Simulation summary

[r²SCAN] Ni7GaBi2As2 (space group I4/mmm, #139): 6s-projected electron count per Bi site in the occupied bands = 1.8, normalized first moment of the occupied Bi 6s projected density of states about E_F = -11.19 eV, 6p-projected electron count per Bi site in the occupied bands = 3.2, normalized first moment of the occupied Bi 6p projected density of states about E_F = -3.52 eV, 4s-projected electron count per As site in the occupied bands = 1.7, normalized first moment of the occupied As 4s projected density of states about E_F = -11.51 eV
[r2SCAN+rVV10 shifted to the HSE06 gap] AlPS4 (aluminum thiophosphate) (space group P222, #16): refractive index extrapolated to infinite wavelength = 2.06, ε_inf = 4.23, index of refraction at 589 nm = 2.12, optical birefringence (λ → ∞) = 0.085, birefringence at a wavelength of 589 nm = 0.090, Abbe value = 24
[r²SCAN] Ti2Nb3Sn2 (space group C2/m, #12): ratio of absorption cross-section to particle volume for a small sphere suspended in water at wavelengths of 400 to 700 nm = 12 μm²/μm³, ratio of absorption cross-section to particle volume for a small sphere suspended in water at wavelengths of 700 to 1350 nm = 4.2 μm²/μm³
[r²SCAN] La2AlGe6 (space group C2/m): La 5d partial density of states at the Fermi level per eV per La atom = 0.39, La 4f partial density of states at the Fermi level per eV per La atom = 0.082, Al 3p partial density of states at the Fermi level per eV per Al atom = 0.077, Ge 4s partial density of states at the Fermi level per eV per Ge atom = 0.045, Ge 4p partial density of states at the Fermi level per eV per Ge atom = 0.15
[HSE06] RbTi2Br6 (space group C2/m): calculated direct band gap = 0.82 eV
[r2SCAN + SOC] NaMg2RhH8 (space group P-3m1, #164): SOC-induced valence-band spin splitting = 0.00 meV, valence-band spin-splitting strength α_v = 0.00 eV Å, spin-orbit-induced spin splitting in the conduction band = 0.00 meV, spin-splitting parameter α of the conduction band = 0.00 eV Å
[r²SCAN] Sr2InZrO6 (space group P21/c, #14): abs(C_Q) for In = 23.0 MHz, highest-frequency In NQR line = 3.68 MHz, principal EFG component V_zz at the Zr site = 1.07 ×10²¹ V/m², EFG asymmetry (Zr) = 0.07, abs(C_Q) for Zr = 4.54 MHz, highest-frequency Zr NQR line = 1.36 MHz
[r2SCAN+rVV10] Ce4FeBi2 (space group I4/mmm, #139): Fe magnetic moment = -0.24 Bohr magnetons, Bi magnetic moment = -0.03 Bohr magnetons
[r²SCAN] Sc5Pd6In (space group Immm, #71): 5p-projected electron count per In site in the occupied bands = 2.5, normalized first moment of the occupied In 5p projected density of states about E_F = -2.93 eV
[HSE06] C11H13N5 (space group C2/c, #15): calculated direct band gap = 3.42 eV, calculated electronic band gap E_g with SOC included = 3.42 eV
[r2SCAN+rVV10] Cs2Ag2USe4 (space group C2/m, #12): principal EFG component V_zz at the Cs site = -6.71 ×10²¹ V/m², EFG asymmetry (Cs) = 0.15, abs(C_Q) for Cs = 0.556 MHz, highest-frequency Cs NQR line = 0.119 MHz, principal EFG component V_zz at the Ag site = -1.22 ×10²¹ V/m², EFG asymmetry (Ag) = 0.83
[r2SCAN+rVV10] K3GaBi2 (space group Ibam, #72): splitting of the top two valence bands = 0.00 eV
[r2SCAN+rVV10] CaYbInSe4 (space group Pnma, #62): electron DOS effective mass = 8.2 m0, N_C (300 K) = 5.9e+20 cm^-3, energy separation to the next conduction band of the same spin = 0.00 eV, hole mass = 2.8 m0, density of states effective mass of holes = 4.2 m0, VB effective density of states at 300 K = 2.2e+20 cm^-3
[r2SCAN+rVV10] K2BaBiH (space group P4/mmm, #123): electron effective mass m* = 0.43 m0
[r2SCAN+rVV10] Rb2SrI2Cl2 (space group I4/mmm, #139): splitting of the top two valence bands = 0.00 eV
[r2SCAN+rVV10] PbScInCl6 (space group P312, #149): splitting of the top two valence bands = 0.98 eV
[r²SCAN] Na2Cu(SeO4)2 (space group P-1, #2): magnetic moment = 0.1 μB/atom
[r²SCAN] ThCr2Si2-type BaRh2As2: principal EFG component V_zz at the As site = -4.39 ×10²¹ V/m², EFG asymmetry (As) = 0.00, abs(C_Q) for As = 33.0 MHz, highest-frequency As NQR line = 16.5 MHz
[r²SCAN] TaMo7 (space group Pmmm): Fermi-level DOS including spin-orbit effects = 0.48 per eV per atom
[r²SCAN] Li2(UO2)3(P2O7)2 (space group P-1, #2): shear modulus = 27.8 GPa, modulus of elasticity in tension = 70.0 GPa, lateral contraction ratio ν = 0.26, density ρ = 4.72 g/cm³, hydrostatic bulk modulus = 46.8 GPa, elastic anisotropy (universal index) = 1.9
[r2SCAN+rVV10] Rb2Mg3SiAs4 (space group C222): splitting of the top two valence bands = 0.22 eV
[r²SCAN] Mg5Ga4Sn (space group P4/mmm, #123): plasma frequency ω_p = 9.07 eV, Fermi velocity v_F (rms) = 13.3 ×10⁵ m/s, electrical resistivity times electron MFP = 8.41 ×10⁻¹⁶ Ω m², min. plasma freq. = 7.79 eV, ħω_p (max) = 9.65 eV, product of resistivity and electron mean free path along the most favourable axis = 7.69 ×10⁻¹⁶ Ω m²
[r²SCAN] FrCuCoS2 (space group I-4m2, #119): energy separation to the next valence band of the same spin = 0.30 eV
[r²SCAN] silver subfluoride (Ag2F) (space group P-3m1): reflectance dip wavelength = 530 nm, reflectance R(λ_dip) = 11 %
[r2SCAN+U+rVV10] MnCl2·H2O (space group Pnma, #62): abs(C_Q) for O = 9.91 MHz, highest-frequency O NQR line = 2.80 MHz
[r²SCAN] NiNb3Se6 (space group P6322, #182) (remark: metallic, and in good metals electrons carry most of the heat): B/G ratio = 1.41, longitudinal sound velocity = 4.66 km/s, shear sound velocity = 2.81 km/s, Debye velocity = 3.11 km/s, Debye temperature = 341 K, minimum phonon thermal conductivity = 0.78 W m-1 K-1
[r2SCAN+rVV10] Rb2KInBr4 (space group P2/m, #10): nearest-neighbour bond length d(K–Br) = 3.29 angstrom, nearest-neighbour bond length d(In–Br) = 3.31 angstrom, nearest-neighbour bond length d(Rb–Br) = 3.39 angstrom
[r2SCAN + SOC] Cu2In2Hf3Se8 (space group C2/m, #12): SOC-induced valence-band spin splitting = 0.00 meV, valence-band spin-splitting strength α_v = 0.00 eV Å, spin-orbit-induced spin splitting in the conduction band = 0.00 meV, spin-splitting parameter α of the conduction band = 0.00 eV Å
[r²SCAN] Sc2TaC2 (space group C2/c): nearest-neighbour bond length d(Ta–C) = 2.08 angstrom, nearest-neighbour bond length d(Sc–C) = 2.32 angstrom
[r²SCAN] LaZrGa3 (space group Cmcm, #63): distance between nearest gallium atoms = 2.42 angstrom, nearest-neighbour bond length d(Zr–Ga) = 2.77 angstrom, nearest-neighbour bond length d(La–Ga) = 3.19 angstrom
[r²SCAN] Y4RhCu2Zn (space group R-3m): ρλ along the worst axis = 14.8 ×10⁻¹⁶ Ω m²
[r²SCAN] MgRh6In5 (space group Cmmm, #65): 4d-projected electron count per Rh site in the occupied bands = 8.5, normalized first moment of the occupied Rh 4d projected density of states about E_F = -2.51 eV, 5s-projected electron count per In site in the occupied bands = 1.0, normalized first moment of the occupied In 5s projected density of states about E_F = -6.93 eV, 5p-projected electron count per In site in the occupied bands = 2.1, normalized first moment of the occupied In 5p projected density of states about E_F = -4.08 eV